DFT results

r2SCAN+U gives MoInO4 (space group P-3m1) (remark: without LO-TO splitting) a highest optical phonon frequency at Γ of 978 cm⁻¹.